Relaxed structures from a DFT study of In on B's site at the As core of the 30° Shockley partial in BAs (F-43m)

They can include metastable forms and reference structures, such as a clean host or a free molecule. Learned potentials proposed many of the starting structures, and made any amorphous part.

The defect in the dipole's cell (As288B287In, charge -1, net moment 1 μB), relaxed in r2SCAN:
576
Lattice="18.0959 -16.6167 0.8433 17.1672 16.6167 -0.6945 0 0 13.5337" pbc="T T T"
As 10.555 7.952 -0.269
B 12.532 8.636 -0.169
B 24.261 8.638 -0.212
B 14.618 3.099 -0.07
As 14.537 5.173 -0.114
As 20.403 5.178 -0.092
B 16.49 5.864 -0.092
B 22.34 5.876 -0.138
As 16.469 7.935 -0.105
As 22.321 7.937 -0.147
B 18.423 8.622 -0.101
As 12.547 10.72 -0.148
As 18.425 10.691 -0.078
B 14.523 11.397 -0.086
B 20.375 11.375 -0.098
As 18.52 2.411 -0.019
B 20.451 3.11 -0.046
As 20.396 13.443 -0.045
As 14.569 13.472 -0.018
B 16.542 14.164 0.006
As 10.911 -0.44 0.131
As 16.676 -0.357 0.089
B 12.804 0.318 0.081
B 18.602 0.339 0.067
B 10.954 -2.506 0.24
B 22.656 -2.404 0.222
B 9.053 -5.296 0.403
As 9.049 -3.271 0.396
As 26.687 -3.013 0.418
As 7.093 -5.936 0.499
B 26.681 -5.123 0.466
B 5.168 -2.498 0.597
As 5.205 -0.413 0.718
B 28.707 -2.372 0.772
B 3.324 0.338 0.806
As 34.759 -0.358 0.968
B 32.847 0.35 1.016
As 3.474 2.432 0.954
B 5.44 3.114 1.003
As 5.578 5.197 1.142
As 28.851 -0.295 1.154
As 9.797 2.269 1.269
B 29.112 3.183 1.294
As 29.138 5.23 1.322
B 7.561 5.928 1.28
B 25.253 5.912 1.442
As 25.242 7.959 1.45
B 9.569 8.676 1.383
As 27.18 2.522 1.486
B 11.674 3.086 1.534
As 11.569 5.172 1.493
As 23.324 5.194 1.54
As 13.523 7.948 1.54
As 21.44 2.421 1.646
B 23.363 3.128 1.583
As 17.476 5.172 1.611
B 13.535 5.866 1.558
B 19.421 5.864 1.599
As 19.399 7.931 1.587
B 15.488 8.63 1.582
B 21.345 8.62 1.557
As 15.497 10.706 1.607
As 21.343 10.681 1.576
B 17.459 11.391 1.624
B 21.536 0.35 1.729
As 15.592 2.407 1.662
B 17.531 3.102 1.661
As 17.496 13.465 1.686
B 19.454 14.157 1.676
B 17.735 -13.476 1.837
As 8.06 -0.551 1.836
As 13.765 -0.369 1.801
As 19.606 -0.35 1.761
As 25.398 -0.293 1.752
B 9.916 0.258 1.779
B 15.692 0.335 1.769
As 15.781 -14.176 1.85
As 17.791 -11.405 1.901
B 19.753 -10.713 1.916
As 19.776 -8.638 1.945
B 15.867 -7.948 1.943
As 15.854 -5.881 1.933
B 17.799 -5.187 1.921
As 11.921 -3.156 1.946
As 17.757 -3.117 1.873
B 13.846 -2.441 1.885
B 19.7 -2.422 1.869
B 13.913 -10.702 1.956
As 13.921 -8.641 1.975
B 21.74 -7.947 1.985
As 21.736 -5.869 1.97
B 11.952 -5.22 1.989
B 23.697 -5.165 2.031
As 23.666 -3.088 1.963
B 25.62 -2.355 2.02
As 25.677 -8.612 2.107
B 10.028 -7.985 2.075
As 10.02 -5.938 2.082
B 8.065 -2.559 2.091
As 27.679 -5.844 2.203
B 6.12 -5.254 2.215
B 27.166 0.57 2.172
As 6.126 -3.202 2.252
B 29.668 -5.187 2.375
As 29.706 -3.109 2.449
B 6.237 0.24 2.404
B 31.709 -2.44 2.525
As 2.371 -0.364 2.495
B 0.453 0.345 2.544
As 31.898 -0.355 2.694
As 6.198 2.277 2.683
B 30.023 0.348 2.775
As 30.076 2.451 2.926
As 8.576 5.428 3.038
B 28.169 5.92 3.034
B 26.208 3.287 3.138
As 26.208 5.29 3.131
B 10.59 5.922 3.148
As 10.586 7.998 3.118
In 8.508 2.958 3.211
B 22.346 5.874 3.244
As 22.325 7.935 3.235
B 24.269 8.626 3.171
B 12.549 8.666 3.218
As 12.555 10.74 3.24
As 12.641 2.389 3.313
As 24.327 2.459 3.278
B 14.588 3.097 3.33
B 20.457 3.107 3.336
As 14.531 5.172 3.271
As 20.407 5.176 3.29
B 16.486 5.863 3.293
As 16.468 7.935 3.279
B 18.422 8.623 3.283
As 18.428 10.693 3.305
B 14.528 11.408 3.303
B 20.38 11.38 3.286
As 20.409 13.449 3.341
B 18.621 0.34 3.447
B 24.362 0.369 3.39
As 18.525 2.412 3.363
As 14.567 13.48 3.373
B 16.539 14.168 3.397
As 18.684 -14.18 3.519
B 20.656 -13.483 3.539
As 10.841 -0.398 3.55
As 16.689 -0.355 3.469
As 22.479 -0.335 3.459
B 12.768 0.317 3.481
B 14.842 -13.467 3.571
As 14.878 -11.4 3.626
As 20.722 -11.408 3.609
B 16.827 -10.709 3.606
As 16.842 -8.639 3.63
B 18.796 -7.948 3.633
As 18.785 -5.877 3.622
B 14.873 -5.195 3.625
B 20.739 -5.185 3.643
As 14.833 -3.127 3.58
As 20.696 -3.113 3.587
B 10.933 -2.468 3.639
B 16.768 -2.427 3.552
B 22.642 -2.404 3.609
B 22.698 -10.72 3.668
As 11.006 -8.653 3.744
As 22.728 -8.636 3.694
B 12.947 -7.956 3.679
As 12.935 -5.896 3.67
B 24.7 -7.937 3.792
As 24.709 -5.844 3.759
B 9.04 -5.251 3.789
B 26.688 -5.133 3.85
As 9.019 -3.192 3.784
As 26.702 -3.028 3.797
As 7.095 -5.935 3.882
B 5.192 -2.495 3.998
B 27.227 0.566 3.996
B 28.735 -2.39 4.135
As 5.292 -0.416 4.118
B 3.377 0.333 4.193
As 34.742 -0.356 4.379
As 28.983 -0.318 4.415
B 32.821 0.349 4.429
As 3.49 2.425 4.409
B 5.466 3.091 4.458
As 5.588 5.187 4.521
B 29.131 3.191 4.643
As 27.212 2.514 4.715
As 29.145 5.235 4.694
B 7.562 5.931 4.721
B 9.568 8.675 4.778
As 11.569 5.166 4.887
As 23.322 5.196 4.933
B 13.536 5.863 4.944
B 25.252 5.915 4.855
As 13.524 7.945 4.924
As 25.242 7.961 4.854
B 21.345 8.618 4.94
As 25.525 -0.278 5.011
As 15.594 2.408 5.048
As 21.435 2.422 5.038
B 11.698 3.074 5.014
B 17.533 3.102 5.042
B 23.357 3.13 4.973
As 17.477 5.173 4.993
B 19.422 5.864 4.981
As 19.399 7.931 4.97
B 15.489 8.628 4.967
As 15.499 10.703 4.99
As 21.343 10.679 4.961
B 17.461 11.389 5.008
B 15.7 0.335 5.145
B 21.517 0.35 5.137
As 17.5 13.462 5.068
B 19.457 14.156 5.058
As 15.775 -14.176 5.243
B 17.733 -13.477 5.232
As 13.777 -0.369 5.176
As 19.595 -0.35 5.164
As 9.832 2.233 5.163
As 17.79 -11.405 5.289
B 13.917 -10.699 5.335
B 19.753 -10.713 5.305
As 19.777 -8.637 5.33
B 15.868 -7.947 5.327
As 15.853 -5.881 5.317
B 17.799 -5.187 5.305
As 11.922 -3.153 5.327
As 17.755 -3.117 5.258
As 23.679 -3.076 5.342
B 13.848 -2.441 5.266
B 19.697 -2.422 5.256
B 9.882 0.212 5.303
As 13.923 -8.639 5.357
B 21.742 -7.945 5.372
As 21.74 -5.865 5.354
B 11.953 -5.219 5.368
B 23.704 -5.158 5.416
B 25.645 -2.342 5.384
As 25.675 -8.611 5.548
B 10.028 -7.985 5.452
As 10.021 -5.939 5.452
B 8.056 -2.569 5.53
As 27.676 -5.843 5.596
B 6.119 -5.262 5.603
As 6.125 -3.215 5.651
B 29.661 -5.182 5.766
As 29.693 -3.099 5.846
As 8.065 -0.57 5.819
B 6.256 0.318 5.833
B 31.69 -2.433 5.917
As 2.392 -0.367 5.869
B 0.479 0.346 5.92
As 31.8 -0.342 6.109
As 6.539 2.378 6.141
B 29.852 0.382 6.197
As 30.026 2.463 6.315
As 8.587 5.136 6.439
B 28.175 5.906 6.416
B 26.269 3.116 6.509
As 26.243 5.198 6.507
B 10.562 5.855 6.54
As 10.557 7.953 6.501
B 8.611 3.013 6.564
B 22.34 5.876 6.629
As 22.322 7.937 6.62
B 12.533 8.636 6.599
B 24.262 8.637 6.556
As 12.547 10.72 6.62
B 24.513 0.382 6.738
As 12.697 2.395 6.727
As 18.52 2.411 6.749
As 24.35 2.441 6.652
B 14.624 3.101 6.736
B 20.451 3.11 6.721
As 14.54 5.175 6.659
As 20.403 5.178 6.674
B 16.492 5.866 6.677
As 16.471 7.937 6.663
B 18.425 8.624 6.667
As 18.429 10.695 6.69
B 14.524 11.397 6.682
B 20.381 11.382 6.671
As 14.569 13.471 6.749
As 20.407 13.453 6.725
As 22.561 -0.335 6.819
B 18.603 0.339 6.834
B 16.541 14.164 6.774
As 18.682 -14.18 6.912
B 20.641 -13.481 6.942
B 16.764 -2.428 6.937
As 16.677 -0.357 6.857
B 12.818 0.315 6.864
B 14.818 -13.474 6.959
As 14.869 -11.403 7.011
As 20.726 -11.407 6.996
B 16.822 -10.712 6.99
As 16.841 -8.64 7.013
B 18.796 -7.948 7.017
As 18.787 -5.876 7.004
B 14.87 -5.196 7.009
B 20.743 -5.182 7.026
As 14.829 -3.128 6.965
As 20.704 -3.108 6.968
B 10.956 -2.503 7.043
B 22.656 -2.404 6.99
As 10.928 -0.441 6.962
B 22.708 -10.728 7.053
As 11.001 -8.657 7.127
As 22.73 -8.638 7.08
B 12.944 -7.959 7.061
As 12.93 -5.897 7.054
B 24.694 -7.916 7.194
As 24.703 -5.832 7.154
B 9.056 -5.3 7.171
B 26.682 -5.123 7.239
As 9.051 -3.276 7.168
As 26.687 -3.013 7.188
As 7.095 -5.938 7.267
B 5.184 -2.476 7.375
B 28.706 -2.373 7.541
As 5.244 -0.374 7.507
B 3.347 0.343 7.585
As 34.758 -0.359 7.738
B 32.846 0.35 7.785
As 3.539 2.428 7.764
B 5.555 3.102 7.833
As 28.85 -0.295 7.921
As 5.597 5.183 7.912
B 29.109 3.183 8.06
As 29.137 5.23 8.088
B 7.584 5.853 8.08
B 25.254 5.911 8.209
As 25.243 7.957 8.217
B 9.567 8.663 8.156
As 9.653 2.356 8.319
As 27.178 2.522 8.252
B 11.624 3.084 8.347
B 23.364 3.128 8.348
As 11.572 5.166 8.267
As 23.325 5.194 8.307
B 13.537 5.864 8.328
As 13.521 7.943 8.308
B 21.347 8.62 8.324
As 21.346 10.682 8.343
As 15.608 2.407 8.442
As 21.442 2.422 8.412
B 17.542 3.103 8.434
As 17.48 5.173 8.379
B 19.424 5.865 8.367
As 19.401 7.932 8.355
B 15.486 8.628 8.35
As 15.496 10.704 8.374
B 17.459 11.391 8.392
B 19.455 14.159 8.442
As 19.608 -0.35 8.528
As 25.397 -0.292 8.519
B 15.7 0.334 8.542
B 21.537 0.351 8.495
As 17.497 13.464 8.452
As 15.777 -14.176 8.622
B 17.729 -13.476 8.614
As 17.758 -3.118 8.639
B 19.701 -2.422 8.635
As 8.08 -0.569 8.615
As 13.775 -0.371 8.579
B 9.898 0.294 8.596
As 17.791 -11.404 8.671
B 13.912 -10.703 8.721
B 19.754 -10.712 8.688
As 13.921 -8.643 8.74
As 19.775 -8.637 8.714
B 15.866 -7.948 8.709
As 15.854 -5.882 8.699
As 21.736 -5.869 8.739
B 17.799 -5.187 8.687
As 11.927 -3.167 8.727
As 23.664 -3.084 8.734
B 13.85 -2.444 8.657
B 10.028 -7.987 8.842
B 21.74 -7.949 8.756
B 11.956 -5.228 8.762
B 23.695 -5.159 8.806
B 25.619 -2.354 8.788
As 25.693 -8.657 8.903
As 10.022 -5.941 8.851
B 8.071 -2.573 8.864
B 27.165 0.571 8.939
As 27.677 -5.853 8.974
B 6.122 -5.255 8.983
As 6.131 -3.202 9.022
B 29.664 -5.194 9.143
As 29.703 -3.114 9.216
B 6.333 0.31 9.202
B 31.705 -2.443 9.292
As 2.376 -0.363 9.261
B 0.456 0.345 9.31
As 31.894 -0.358 9.46
B 30.02 0.348 9.541
As 6.552 2.378 9.529
As 30.071 2.451 9.692
As 8.579 5.136 9.823
B 28.169 5.919 9.802
B 8.579 3.025 9.878
B 26.207 3.287 9.905
As 26.208 5.289 9.898
B 10.557 5.851 9.919
As 10.554 7.95 9.884
B 24.27 8.624 9.938
As 24.327 2.459 10.045
As 14.534 5.172 10.039
B 22.348 5.874 10.011
As 16.469 7.935 10.046
As 22.326 7.935 10.002
B 12.529 8.636 9.984
B 18.424 8.624 10.05
As 12.543 10.721 10.006
As 12.639 2.393 10.081
As 18.536 2.412 10.131
B 14.592 3.099 10.1
B 20.464 3.108 10.103
As 20.41 5.176 10.057
B 16.489 5.863 10.06
As 18.43 10.695 10.072
B 14.52 11.397 10.069
B 20.383 11.383 10.052
As 14.561 13.473 10.139
As 20.414 13.455 10.105
As 16.696 -0.358 10.238
As 22.478 -0.332 10.226
B 18.626 0.34 10.215
B 24.362 0.37 10.157
B 16.534 14.163 10.161
As 18.691 -14.181 10.285
B 14.833 -13.467 10.337
B 20.671 -13.483 10.306
As 14.838 -3.13 10.348
B 16.772 -2.429 10.32
As 10.835 -0.4 10.32
B 12.765 0.32 10.25
As 14.875 -11.399 10.392
As 20.73 -11.408 10.376
B 16.824 -10.707 10.372
B 22.709 -10.728 10.437
As 16.84 -8.638 10.396
B 12.949 -7.962 10.445
B 18.793 -7.946 10.399
As 12.939 -5.906 10.437
As 18.784 -5.875 10.388
B 14.875 -5.198 10.392
B 20.737 -5.183 10.409
As 20.696 -3.112 10.353
B 10.934 -2.474 10.411
B 22.64 -2.399 10.377
As 11.006 -8.655 10.511
As 22.731 -8.642 10.461
As 24.71 -5.85 10.526
B 24.705 -7.95 10.56
As 7.096 -5.938 10.649
B 9.041 -5.255 10.558
B 26.688 -5.135 10.617
As 9.021 -3.198 10.557
As 26.701 -3.03 10.564
B 5.199 -2.477 10.755
B 27.226 0.566 10.763
B 28.734 -2.392 10.902
As 5.308 -0.387 10.871
B 3.385 0.335 10.949
As 34.737 -0.359 11.141
As 3.542 2.423 11.14
As 28.982 -0.32 11.181
B 32.818 0.348 11.193
B 5.55 3.099 11.21
As 5.595 5.183 11.296
B 29.129 3.191 11.411
As 27.211 2.513 11.483
As 29.144 5.234 11.462
B 7.58 5.856 11.465
B 9.565 8.664 11.54
As 9.624 2.349 11.622
As 11.565 5.161 11.647
B 25.252 5.915 11.623
As 25.242 7.96 11.621
B 11.607 3.078 11.718
B 23.359 3.13 11.741
As 23.322 5.196 11.7
B 13.533 5.859 11.709
B 19.423 5.864 11.748
As 13.519 7.939 11.69
As 19.4 7.93 11.736
B 15.485 8.625 11.732
B 21.345 8.618 11.706
As 21.342 10.678 11.726
As 25.524 -0.278 11.778
As 15.608 2.407 11.804
As 21.438 2.422 11.807
B 17.542 3.102 11.804
As 17.479 5.173 11.759
As 15.497 10.7 11.756
B 17.459 11.388 11.773
As 17.498 13.461 11.831
B 19.454 14.155 11.82
As 13.779 -0.37 11.939
As 19.598 -0.35 11.932
B 15.702 0.334 11.909
B 21.518 0.351 11.905
As 15.77 -14.176 12.004
B 17.724 -13.476 11.987
As 17.757 -3.118 12.026
B 13.851 -2.444 12.03
B 19.698 -2.422 12.023
B 9.808 0.287 11.986
As 17.788 -11.404 12.051
B 13.916 -10.699 12.102
B 19.752 -10.709 12.065
As 13.923 -8.641 12.125
As 19.775 -8.635 12.093
B 15.867 -7.948 12.094
B 21.74 -7.944 12.134
As 15.854 -5.882 12.085
As 21.739 -5.864 12.118
B 11.957 -5.229 12.13
B 17.799 -5.187 12.072
As 11.929 -3.168 12.085
As 23.678 -3.073 12.105
B 25.644 -2.341 12.149
B 10.028 -7.987 12.22
As 10.022 -5.942 12.22
B 23.703 -5.154 12.176
As 25.691 -8.656 12.285
B 8.05 -2.566 12.297
As 27.674 -5.851 12.359
B 6.118 -5.262 12.365
As 6.121 -3.214 12.409
B 29.658 -5.188 12.531
As 29.692 -3.103 12.611
As 8.046 -0.56 12.581
As 2.385 -0.368 12.623
B 6.233 0.315 12.605
B 31.688 -2.435 12.683
B 0.474 0.345 12.676
As 31.799 -0.344 12.874
As 6.515 2.378 12.914
B 29.852 0.382 12.963
As 30.026 2.463 13.082
B 8.573 3.025 13.197
As 8.575 5.141 13.206
B 28.175 5.905 13.183
B 26.269 3.116 13.277
As 26.243 5.199 13.275
B 10.556 5.853 13.299
As 12.685 2.397 13.437
As 24.35 2.441 13.421
B 24.513 0.382 13.505
As 22.561 -0.335 13.586
As 18.678 -14.179 13.652
B 14.818 -13.474 13.724
B 20.633 -13.478 13.662
As 14.829 -3.128 13.731
As 20.704 -3.108 13.735
B 16.764 -2.428 13.704
As 14.869 -11.403 13.777
As 20.722 -11.404 13.752
B 16.822 -10.712 13.755
B 22.702 -10.72 13.815
As 16.841 -8.64 13.78
As 22.727 -8.634 13.839
B 12.945 -7.96 13.829
B 18.795 -7.948 13.783
As 12.931 -5.898 13.821
As 18.787 -5.875 13.771
B 14.87 -5.196 13.776
B 20.742 -5.182 13.791
As 11.002 -8.658 13.895
B 24.695 -7.919 13.926
As 24.703 -5.834 13.9
